Relaxed structures from a DFT study of randomly placed Cl atoms on Mo sites in Mo (Im-3m); 6.0 per 100 lattice sites

They can include metastable forms, forms that only their symmetry keeps from distorting, and reference structures, such as a clean host or a free molecule. Many lattices were held, and may come from another functional. Learned potentials proposed many of the starting structures, and made any amorphous part.

A periodic cell (12 Cl and 188 Mo atoms), relaxed in PBEsol with the lattice free:
200
Lattice="-3.129 -6.2421 -12.4785 3.116 -12.4761 6.2387 -14.046 -1.5678 4.6745" pbc="T T T"
Mo -4.697 -7.764 -10.949
Mo -6.226 -9.411 -9.394
Mo -3.109 -9.352 -9.363
Mo -3.089 -6.257 -9.379
Mo -6.235 -6.266 -9.338
Mo -1.594 -14.066 -7.844
Mo -7.84 -10.855 -7.805
Mo -1.556 -10.926 -7.815
Mo -14.013 -7.761 -7.766
Mo -10.925 -7.784 -7.823
Mo -7.823 -7.775 -7.793
Mo -4.695 -7.804 -7.818
Mo -4.671 -4.755 -7.793
Mo -4.672 -10.896 -7.696
Mo -6.263 -15.564 -6.277
Mo -6.272 -12.511 -6.279
Mo -3.119 -12.466 -6.264
Mo -9.36 -9.356 -6.252
Mo -12.486 -12.508 -6.225
Mo -9.354 -12.473 -6.24
Mo -15.613 -9.355 -6.248
Mo -12.48 -9.366 -6.238
Mo -6.256 -9.362 -6.245
Mo -3.112 -9.355 -6.213
Mo -6.223 -6.256 -6.225
Mo -3.108 -6.262 -6.243
Mo -12.497 -6.241 -6.239
Mo -9.356 -6.247 -6.238
Mo -3.172 -15.671 -6.142
Cl -4.894 -16.893 -4.84
Mo -1.554 -14.027 -4.807
Mo -7.882 -17.187 -4.674
Mo -1.535 -17.196 -4.672
Mo -14.069 -14.045 -4.687
Mo -10.942 -14.009 -4.684
Mo -4.695 -13.922 -4.682
Mo -14.013 -10.921 -4.666
Mo -10.921 -10.929 -4.694
Mo -7.805 -10.918 -4.673
Mo -4.692 -10.895 -4.672
Mo -1.575 -10.919 -4.701
Mo -10.95 -7.856 -4.75
Mo -14.039 -7.798 -4.683
Mo -7.807 -7.786 -4.699
Mo -4.678 -7.78 -4.668
Mo -1.565 -7.786 -4.679
Mo -7.736 -4.663 -4.74
Mo -4.675 -4.67 -4.685
Mo -1.585 -4.653 -4.682
Mo -7.857 -14.043 -4.634
Mo -6.229 -15.62 -3.168
Mo -3.162 -15.63 -3.156
Mo 0.005 -12.445 -3.172
Mo -9.373 -9.328 -3.176
Mo -9.378 -6.178 -3.188
Mo -9.387 -18.714 -3.128
Mo -6.266 -18.728 -3.115
Mo -12.494 -15.598 -3.118
Mo -9.379 -15.609 -3.118
Mo -0.057 -15.583 -3.107
Mo -12.485 -12.475 -3.112
Mo -9.375 -12.471 -3.114
Mo -6.257 -12.467 -3.139
Mo -3.101 -12.509 -3.096
Mo -15.614 -9.378 -3.134
Mo -3.118 -9.388 -3.105
Mo -12.491 -9.346 -3.093
Mo -6.249 -9.35 -3.128
Mo -15.596 -6.254 -3.123
Mo -12.454 -6.237 -3.124
Mo -6.274 -6.246 -3.115
Mo -3.147 -6.245 -3.108
Mo -6.269 -3.119 -3.12
Mo -3.127 -3.093 -3.107
Cl -1.84 -14.231 -1.904
Mo -14.034 -20.264 -1.582
Mo -14.062 -17.16 -1.592
Mo -10.928 -17.154 -1.553
Mo -7.809 -17.159 -1.568
Mo -10.924 -14.054 -1.555
Mo -14.029 -14.03 -1.586
Mo -7.805 -14.039 -1.561
Mo -14.048 -10.911 -1.572
Mo -10.912 -10.913 -1.555
Mo -4.704 -10.924 -1.567
Mo -1.577 -10.896 -1.571
Mo -14.058 -7.787 -1.574
Mo -10.956 -7.777 -1.622
Mo -7.784 -7.777 -1.592
Mo -4.659 -7.783 -1.555
Mo -1.561 -7.839 -1.57
Mo -14.041 -4.664 -1.57
Mo -7.799 -4.666 -1.579
Mo -4.707 -4.671 -1.598
Mo -1.555 -1.485 -1.599
Mo -4.692 -17.18 -1.545
Mo -4.787 -14.043 -1.536
Mo -7.825 -10.899 -1.55
Mo -10.911 -4.717 -1.452
Cl -1.534 -4.68 -1.052
Cl -0.07 -13.154 -0.063
Mo -0.006 -9.417 -0.064
Mo -12.516 -18.712 -0.007
Mo -0.008 -15.698 -0.008
Mo -12.507 -15.607 -0.001
Mo -9.384 -15.581 -0.007
Mo -6.25 -15.585 -0.005
Mo -3.098 -15.566 -0.05
Mo -12.512 -12.489 0.004
Mo -9.4 -12.548 -0.005
Mo -6.263 -12.452 -0.006
Mo -3.176 -12.428 0.016
Cl -9.312 -9.696 -0.031
Mo -3.117 -9.362 0.019
Mo -12.555 -9.342 0.033
Mo -6.194 -9.319 -0.01
Cl -9.411 -6.752 0.016
Mo -3.119 -6.266 0.033
Mo 0.031 -6.286 -0.018
Mo -12.576 -6.235 0.015
Mo -6.228 -6.196 -0.026
Mo -9.348 -3.109 -0.02
Mo -6.255 -3.088 -0.012
Mo -3.132 -3.1 -0.026
Mo -0.074 -3.058 -0.013
Mo -10.987 -17.154 1.528
Mo -7.796 -13.984 1.525
Mo -1.591 -10.934 1.549
Mo -4.687 -7.796 1.528
Mo -10.871 -4.702 1.462
Mo -4.746 -4.666 1.525
Mo -10.922 -14.049 1.573
Mo -4.686 -14.04 1.565
Mo -1.561 -14.045 1.628
Mo 1.564 -13.972 1.551
Mo -14.039 -10.931 1.562
Mo -10.932 -10.925 1.563
Mo -7.807 -10.87 1.55
Mo -4.693 -10.927 1.551
Mo 1.451 -10.872 1.571
Mo -1.51 -7.905 1.569
Mo -14.078 -7.815 1.563
Mo -10.939 -7.8 1.597
Mo -7.781 -7.767 1.609
Mo -14.056 -4.669 1.558
Mo -7.791 -4.691 1.579
Mo -7.804 -1.571 1.561
Mo -4.676 -1.566 1.563
Cl -7.801 -17.119 1.92
Cl -1.751 -4.82 1.878
Mo -12.394 -15.58 3.111
Mo -9.324 -15.638 3.125
Mo -6.273 -15.591 3.104
Mo -12.459 -12.487 3.105
Mo -9.329 -12.472 3.072
Mo -6.246 -12.495 3.122
Mo -3.13 -12.473 3.114
Mo -0.014 -12.429 3.144
Mo -6.273 -9.374 3.124
Mo -3.188 -9.364 3.136
Mo -12.503 -9.347 3.138
Cl 0.137 -9.078 3.104
Mo -12.414 -6.264 3.073
Mo -3.128 -6.267 3.146
Mo -6.263 -6.238 3.087
Mo -0.018 -6.068 3.053
Mo -12.486 -3.179 3.115
Mo -9.37 -3.098 3.082
Mo -6.256 -3.118 3.101
Mo -9.381 -9.35 3.165
Mo -9.396 -6.176 3.182
Cl -11.141 -4.724 4.452
Mo -1.558 -10.937 4.621
Mo -1.393 -7.836 4.644
Mo -10.854 -13.973 4.708
Mo -7.798 -14.048 4.662
Mo -4.661 -14.015 4.694
Mo -1.556 -14.043 4.701
Mo -4.723 -10.958 4.67
Mo -10.932 -10.94 4.697
Mo -7.807 -10.907 4.667
Mo 1.575 -10.885 4.695
Mo -10.897 -7.857 4.698
Mo -7.786 -7.781 4.681
Cl -4.329 -7.767 4.717
Mo -7.778 -4.671 4.703
Cl -9.66 -12.463 6.215
Mo -6.25 -12.5 6.238
Mo 0.007 -12.469 6.218
Mo -3.104 -12.423 6.233
Mo -9.339 -9.323 6.238
Mo -12.421 -6.198 6.168
Mo -9.36 -15.652 6.26
Mo -12.501 -9.366 6.259
Mo -6.25 -9.372 6.253
Mo -7.806 -14.053 7.821
Mo -10.921 -14.007 7.753
Mo -10.814 -10.965 7.78
Mo -7.796 -10.877 7.796
Mo -9.329 -12.506 9.402

A periodic cell (12 Cl and 188 Mo atoms), relaxed in PBEsol with the lattice free:
200
Lattice="0.0178 -6.2312 -12.4657 -12.508 -6.2523 3.1447 -6.24 12.4995 -6.2427" pbc="T T T"
Mo -6.221 6.279 -18.651
Mo -7.708 4.753 -17.19
Mo -12.452 3.245 -15.659
Mo -6.226 0.039 -15.59
Mo -3.122 0.04 -15.583
Mo -9.38 3.125 -15.595
Mo -6.229 3.143 -15.595
Mo -6.241 6.261 -15.589
Cl -12.477 0.093 -15.222
Mo -4.663 -1.529 -14.054
Mo -14.044 1.568 -14.07
Mo -17.175 -1.546 -14.028
Mo -14.057 -1.536 -14.042
Mo -10.952 -1.495 -14.045
Mo -7.793 -1.522 -14.02
Mo -17.194 1.578 -13.969
Mo -10.947 1.574 -14.047
Mo -7.796 1.586 -14.024
Mo -4.673 1.581 -14.03
Mo -7.797 4.715 -14.046
Mo -10.926 4.72 -13.948
Mo -15.618 -3.101 -12.462
Mo -12.487 -3.099 -12.47
Mo -9.376 -3.093 -12.457
Mo -6.225 -3.058 -12.526
Mo -3.091 -3.061 -12.456
Mo -15.612 0.002 -12.486
Mo -9.365 0.018 -12.477
Mo -6.237 0.026 -12.461
Mo -3.11 0.034 -12.475
Mo -15.612 3.148 -12.452
Mo -12.5 3.139 -12.477
Mo -9.353 3.146 -12.462
Mo -6.245 3.147 -12.482
Mo -9.361 6.273 -12.481
Mo -6.242 6.293 -12.456
Mo -12.538 -6.209 -12.445
Mo -12.506 0.013 -12.36
Cl -6.288 -6.28 -11.619
Mo -7.868 -4.65 -10.964
Mo -17.178 1.553 -10.983
Mo -4.663 4.667 -11.001
Mo -14.068 -7.8 -10.883
Mo -7.962 -7.79 -10.931
Mo -10.993 -7.734 -10.91
Mo -14.052 -4.664 -10.904
Mo -10.948 -4.669 -10.892
Mo -1.564 -4.67 -10.933
Mo -4.652 -4.575 -10.865
Mo -10.93 -1.552 -10.905
Mo -7.802 -1.555 -10.918
Mo -1.547 -1.564 -10.935
Mo -17.177 -1.547 -10.902
Mo -14.075 -1.538 -10.879
Mo -4.673 -1.53 -10.914
Mo -14.06 1.588 -10.904
Mo -10.92 1.585 -10.907
Mo -7.803 1.564 -10.915
Mo -4.681 1.587 -10.904
Mo -14.051 4.705 -10.9
Mo -10.939 4.683 -10.914
Mo -7.8 4.685 -10.92
Mo -7.865 7.787 -10.919
Cl -4.499 -8.111 -10.82
Mo -6.145 9.26 -9.488
Mo -3.124 -6.268 -9.377
Mo -15.611 0.018 -9.359
Mo -3.121 0.006 -9.362
Mo -9.379 6.202 -9.39
Mo -12.47 -9.358 -9.328
Mo -9.382 -9.38 -9.339
Mo -12.511 -6.22 -9.319
Mo -9.398 -6.236 -9.334
Mo -15.617 -3.113 -9.336
Mo -12.5 -3.108 -9.325
Mo -9.38 -3.113 -9.341
Mo -6.254 -3.082 -9.34
Mo -3.12 -3.116 -9.347
Mo -12.49 0.005 -9.334
Mo -9.367 0.02 -9.344
Mo -6.247 0.019 -9.346
Mo -15.639 3.135 -9.296
Mo -12.501 3.136 -9.35
Mo -9.375 3.144 -9.336
Mo -6.24 3.129 -9.343
Mo -3.102 3.123 -9.321
Mo -6.257 6.237 -9.342
Mo -12.48 6.253 -9.317
Mo -6.257 -6.23 -9.193
Cl -4.692 4.724 -8.236
Cl -17.263 1.771 -8.027
Mo -7.794 7.843 -7.856
Mo -10.945 -7.803 -7.781
Mo -7.82 -7.807 -7.78
Mo -14.066 -4.692 -7.766
Mo -10.936 -4.677 -7.768
Mo -7.807 -4.684 -7.791
Mo -4.68 -4.677 -7.793
Mo -1.566 -4.681 -7.812
Mo -14.05 -1.561 -7.76
Mo -10.929 -1.563 -7.8
Mo -7.798 -1.565 -7.794
Mo -4.676 -1.552 -7.796
Mo -1.556 -1.538 -7.817
Mo -14.024 1.535 -7.766
Mo -4.661 1.513 -7.766
Mo -10.933 1.557 -7.806
Mo -7.798 1.587 -7.8
Mo -14.061 4.685 -7.777
Mo -10.925 4.689 -7.789
Mo -7.835 4.71 -7.772
Mo -17.171 4.78 -7.756
Mo -10.856 7.869 -7.836
Mo -9.378 0.014 -6.271
Mo -6.248 3.123 -6.267
Mo -15.622 6.263 -6.264
Mo -9.345 6.276 -6.286
Mo -6.266 9.36 -6.264
Mo -12.517 -9.353 -6.214
Mo -12.493 -6.224 -6.188
Mo -9.368 -6.244 -6.219
Mo -6.24 -6.214 -6.169
Mo -12.479 -3.106 -6.198
Mo -9.367 -3.12 -6.19
Mo -6.23 -3.116 -6.234
Mo -3.11 -3.098 -6.25
Mo -15.588 -0.025 -6.191
Mo -12.476 -0.005 -6.21
Mo -6.233 -0.014 -6.215
Mo -3.097 -0.009 -6.235
Mo -12.475 3.045 -6.247
Mo -15.604 3.118 -6.223
Mo -9.388 3.134 -6.202
Mo -3.077 3.116 -6.229
Mo -6.25 6.255 -6.237
Mo -9.383 9.373 -6.083
Cl -12.574 6.13 -5.729
Mo -10.932 -7.808 -4.656
Mo -7.816 -4.685 -4.661
Mo -4.689 -4.69 -4.677
Mo -10.913 -1.564 -4.744
Mo -1.565 -1.559 -4.677
Mo -7.81 -1.544 -4.681
Mo -4.695 -1.547 -4.681
Mo -14.078 1.54 -4.665
Mo -10.9 1.559 -4.665
Mo -7.796 1.601 -4.707
Mo -4.687 1.62 -4.713
Mo -1.586 1.594 -4.684
Mo -17.241 4.562 -4.699
Mo -14.135 4.622 -4.692
Mo -10.908 4.677 -4.707
Mo -7.774 4.677 -4.685
Mo -4.667 4.697 -4.694
Mo -10.959 7.667 -4.688
Mo -13.929 7.848 -4.685
Mo -7.782 7.804 -4.702
Mo -4.683 7.821 -4.694
Mo -14.054 -4.668 -4.644
Mo -10.934 -4.708 -4.65
Mo -14.01 -1.555 -4.604
Mo -17.17 1.56 -4.606
Mo -6.286 -3.135 -3.161
Mo -3.162 0.096 -3.202
Mo -12.511 3.079 -3.151
Mo -9.309 6.245 -3.156
Mo -15.73 6.291 -3.18
Mo -12.49 -9.362 -3.103
Mo -12.531 -6.268 -3.067
Mo -9.369 -6.261 -3.101
Mo -15.611 0.012 -3.084
Mo -12.488 0.026 -3.093
Cl -8.726 0.046 -3.094
Mo -6.1 0.035 -3.093
Mo -15.627 3.14 -3.094
Mo -3.128 3.137 -3.104
Mo -9.407 3.19 -3.098
Mo -6.259 3.174 -3.148
Mo -12.451 -3.153 -3.046
Mo -9.338 -3.23 -3.018
Cl -3.077 -3.1 -2.805
Cl -10.825 -1.49 -2.174
Mo -4.602 -1.643 -1.676
Mo -1.589 -1.626 -1.647
Mo -14.087 1.544 -1.553
Mo -1.608 1.605 -1.576
Mo -7.902 1.653 -1.564
Mo -10.969 -4.746 -1.54
Mo -7.762 -4.707 -1.52
Mo -14.088 -1.576 -1.485
Mo -7.732 -1.593 -1.501
Mo -10.981 1.643 -1.513
Cl -4.992 1.161 -1.253
Mo -3.109 0.046 -0.062
Mo -9.325 -3.175 0.043
Mo -12.509 -3.083 0.001
Mo -6.203 -3.09 -0.047
Mo -9.5 -0.02 -0.035
Cl -12.555 -6.293 0.63
Cl -10.605 -4.534 1.538

A periodic cell (12 Cl and 188 Mo atoms), relaxed in PBEsol with the lattice free:
200
Lattice="0.0048 12.5086 6.2638 -0.0026 6.2387 -12.4963 -15.613 -0.0036 -0.0049" pbc="T T T"
Mo -12.478 6.249 -12.49
Mo -9.382 6.243 -12.492
Mo -4.729 7.734 -10.976
Mo -1.575 7.788 -10.965
Mo -14.09 7.818 -10.944
Mo -10.928 7.799 -10.929
Mo -7.821 7.815 -10.945
Mo -12.502 6.246 -9.366
Mo -9.396 6.233 -9.366
Mo -6.274 6.222 -9.376
Mo -3.137 6.209 -9.373
Mo -0.02 6.162 -9.37
Mo -3.272 9.149 -9.359
Cl -15.153 9.281 -9.405
Mo -6.29 9.339 -9.386
Mo -9.376 9.351 -9.357
Mo -12.406 9.406 -9.328
Mo -12.479 12.53 -9.266
Cl -1.669 10.846 -8.79
Mo -4.665 4.632 -7.827
Mo -14.058 4.694 -7.811
Mo -10.944 4.668 -7.792
Mo -7.786 4.686 -7.809
Mo -1.563 4.656 -7.824
Mo -14.069 7.807 -7.822
Mo -10.943 7.815 -7.804
Mo -7.841 7.823 -7.803
Mo -4.722 7.766 -7.803
Mo -1.564 7.754 -7.781
Mo -10.91 10.934 -7.797
Mo -14.032 10.971 -7.757
Mo -7.808 10.954 -7.825
Mo -14.042 14.1 -7.833
Mo -7.82 14.067 -7.804
Mo -4.697 14.081 -7.787
Mo -1.569 14.13 -7.793
Mo -4.698 10.971 -7.685
Mo -10.947 14.104 -7.724
Cl -0.548 11.997 -6.577
Cl -12.641 15.457 -6.444
Mo -15.61 6.233 -6.261
Mo -9.428 6.236 -6.28
Mo -3.058 6.228 -6.304
Mo -6.275 9.428 -6.261
Mo -9.356 12.485 -6.266
Mo -3.135 3.125 -6.248
Mo -0.022 3.14 -6.242
Mo -9.282 3.153 -6.232
Mo -12.494 6.265 -6.234
Mo -3.146 9.323 -6.25
Mo 0 9.324 -6.156
Mo -12.462 9.388 -6.223
Mo -9.351 9.369 -6.241
Mo -12.465 12.422 -6.206
Mo -6.255 12.497 -6.221
Mo -3.173 12.473 -6.238
Mo -9.337 15.641 -6.207
Mo -6.26 15.6 -6.222
Mo -3.121 15.654 -6.24
Mo -0.063 15.701 -6.239
Mo -6.255 18.721 -6.242
Cl -6.268 6.231 -5.87
Mo -4.705 7.809 -4.813
Mo -14.065 4.709 -4.67
Mo -10.915 4.686 -4.679
Mo -7.774 4.701 -4.685
Mo -4.698 4.683 -4.692
Mo -1.558 4.676 -4.711
Mo -14.057 7.827 -4.71
Mo -10.92 7.818 -4.691
Mo -7.772 7.756 -4.668
Mo -1.572 7.794 -4.657
Mo -14.056 10.928 -4.654
Mo -10.897 10.924 -4.679
Mo -7.783 10.896 -4.678
Mo -4.663 10.911 -4.655
Mo -4.638 14.037 -4.687
Cl -0.755 14.016 -4.69
Mo -13.879 14.134 -4.742
Mo -7.781 14.054 -4.676
Mo -14.065 17.228 -4.687
Mo -10.93 17.2 -4.677
Mo -7.802 17.202 -4.676
Mo -4.697 17.157 -4.675
Mo -1.623 17.213 -4.675
Mo -1.611 10.865 -4.637
Mo -10.859 14.018 -4.593
Mo -15.572 6.248 -3.156
Mo -3.061 6.244 -3.174
Mo -15.591 3.134 -3.148
Mo -9.397 3.131 -3.118
Mo -6.258 3.121 -3.129
Mo -3.119 3.123 -3.132
Mo -12.498 3.158 -3.087
Mo -9.392 6.244 -3.142
Mo -12.469 6.269 -3.141
Mo -9.373 9.349 -3.12
Mo -3.154 9.315 -3.086
Mo -15.594 9.376 -3.104
Mo -12.492 9.399 -3.135
Mo -6.249 9.369 -3.119
Mo -12.571 12.492 -3.129
Mo -6.229 12.481 -3.123
Mo -3.11 12.479 -3.094
Mo -6.254 15.612 -3.108
Mo -3.141 15.62 -3.096
Mo -0.03 15.631 -3.097
Mo -12.493 15.673 -3.15
Mo -9.347 15.736 -3.093
Mo -6.271 6.255 -2.974
Mo -15.586 12.501 -3.046
Cl -9.589 12.764 -3.009
Cl -4.576 7.534 -1.834
Mo -1.53 4.689 -1.665
Mo -14.061 1.541 -1.577
Mo -4.694 1.539 -1.613
Mo -10.92 1.551 -1.581
Mo -1.577 1.583 -1.583
Mo -10.928 4.684 -1.558
Mo -7.85 4.689 -1.596
Mo -14.044 7.846 -1.598
Mo -10.914 7.837 -1.566
Mo -1.561 10.94 -1.551
Mo -10.897 10.996 -1.582
Mo -7.847 14.026 -1.567
Mo -4.682 14.037 -1.574
Mo -7.81 1.585 -1.549
Mo -14.021 4.716 -1.515
Mo -7.831 7.824 -1.518
Mo -1.511 7.839 -1.529
Mo -14.056 10.947 -1.535
Mo -7.773 10.912 -1.533
Mo -4.668 10.965 -1.544
Mo -14.012 14.1 -1.542
Mo -10.925 14.083 -1.544
Mo -1.588 14.065 -1.51
Cl -4.702 4.756 -0.818
Mo -0.018 3.121 -0.086
Cl -12.349 15.322 -0.056
Mo -3.116 0.012 -0.003
Mo -0.002 0.012 -0.012
Mo -12.48 3.034 -0.013
Mo -9.396 3.132 0.007
Mo -6.293 3.09 -0.02
Mo -3.104 3.083 -0.035
Mo -9.395 6.277 -0.012
Mo -6.355 6.316 0.017
Mo -3.03 6.335 -0.027
Mo -0.028 6.281 -0.038
Mo -15.577 9.392 0.007
Mo -12.448 9.414 -0.036
Mo -9.376 9.392 0
Mo -6.274 9.422 0.012
Mo -3.095 9.428 0.024
Mo -12.488 12.419 0.016
Mo -15.599 12.512 0.012
Mo -6.245 12.524 0.009
Mo -3.12 12.521 0.029
Mo -6.239 15.57 -0.029
Mo -9.336 12.486 0.085
Cl -12.688 6.031 0.231
Mo -1.52 4.725 1.342
Mo -10.984 4.73 1.544
Mo -7.874 4.707 1.534
Mo -14.033 7.766 1.543
Mo -14.079 4.664 1.577
Mo -10.921 7.832 1.588
Mo -7.816 7.836 1.578
Mo -4.706 7.916 1.557
Mo -1.559 7.878 1.554
Mo -14.058 10.935 1.574
Mo -7.795 10.94 1.583
Mo -10.906 10.957 1.569
Mo -4.688 10.966 1.562
Mo -1.562 10.958 1.56
Mo -14.033 14.082 1.568
Mo -10.926 14.103 1.554
Mo -7.784 14.077 1.602
Mo -4.678 14.078 1.566
Mo -1.569 14.081 1.582
Cl -4.623 4.71 2.209
Mo -12.479 9.391 3.046
Mo -9.383 6.26 3.131
Mo -6.274 6.299 3.126
Mo -15.603 6.397 3.07
Mo -3.128 6.418 3.124
Mo -15.59 9.416 3.118
Mo -9.386 9.375 3.132
Mo -3.104 9.411 3.142
Mo -15.59 12.525 3.122
Mo -12.484 12.507 3.134
Mo -6.253 12.505 3.13
Mo -3.114 12.506 3.135
Mo -6.248 9.397 3.155
Mo -9.377 12.506 3.159
Mo -14.024 10.93 4.714
Mo -4.674 10.946 4.708
Mo -10.914 10.95 4.681
Mo -7.796 10.959 4.705
Mo -1.558 10.973 4.682
